Calculated properties

1. hexagonal tin carbide (P6$_3$mc, hexagonal), ε$_{biax}$ = +3% in the (0001) plane: PBEsol calculated minimum direct energy gap 0.528 eV
2. WMo3S7Se (P3m1), -1.5% uniaxial strain along [1-100]: GFN1-xTB (tight binding) (remark: doubtful: it relaxed to a cell whose proportions differ from the given one's by over 8%) calculated minimum direct energy gap 0.677 eV
3. trigonal Hf$_3$S$_4$Se$_2$ (P$\bar{3}$m1, trigonal), ε$_{biax}$ = +1% in the (0001) plane: HSE06 calculated minimum direct energy gap 1.798 eV
4. cubic gallium phosphide: HSEsol calculated minimum direct energy gap 2.791 eV [experiment: smallest direct gap = 2.8 eV]
5. rock-salt NaBr (Fm-3m), -0.75% biaxial strain in the (111) plane: HSE06 calculated minimum direct energy gap 5.204 eV [experiment: unstrained NaBr (NaCl structure, Fm-3m): band gap = 7.5 eV (approximate value)]
6. rhombohedral SiGe (R$\bar{3}$m, rhombohedral): HSE06 calculated minimum direct energy gap 1.218 eV
7. Sn2S3Se (P3m1), +2.25% shear strain between [11-20] and [1-100]: HSE06@PBE calculated minimum direct energy gap 1.739 eV
8. trigonal Mg$_2$ZnO$_3$ (P3m1, trigonal), P3m1 chemical order, 33% hetero-pairs: PBEsol calculated minimum direct energy gap 1.930 eV
9. rhombohedral lithium bifluoride (R$\bar{3}$m, rhombohedral): HSE06@PBE calculated minimum direct energy gap 10.57 eV
10. HfSnGe2O8 (Cm): PBEsol0 calculated minimum direct energy gap 4.874 eV
11. monoclinic Sr$_4$RhTaO$_8$ (C2/m, monoclinic): HSE03 calculated minimum direct energy gap 2.594 eV
12. monoclinic In$_2$GaYN$_4$ (Pm, monoclinic): GLLB-SC calculated minimum direct energy gap 1.669 eV
13. zinc-blende copper(I) bromide: GW (G0W0@PBE) calculated minimum direct energy gap 1.279 eV [experiment: band gap = 3.08 eV]
14. tetragonal CaCu$_2$O$_4$ (I4$_1$/a, tetragonal), -4.5% biaxial strain in (001), no Poisson relaxation: r2SCAN calculated minimum direct energy gap 1.146 eV
15. monoclinic GeSiO$_4$ (C2, monoclinic), +1.5% biaxial strain in (001), no Poisson relaxation: HSE06@PBE calculated minimum direct energy gap 6.066 eV
16. Mg2CdZn2Te5 (Imm2): PBE0+D3(BJ)-ATM calculated minimum direct energy gap 2.958 eV